GaSnNbO6 in Pna21 | HSE06 | net magnetic moment μ 0.00 Bohr magnetons per atom